formula; space group; method; average volume per atom [Å^3/atom]
YBi2; I4/mcm; r²SCAN+rVV10; 31
NaFeAuI₅; C2/c; r²SCAN+U+rVV10; 39
LiTlIn₂I₄; P2/m; r²SCAN+rVV10; 38
BaCu₂MnCl₈; C2/m; r²SCAN+U+rVV10; 25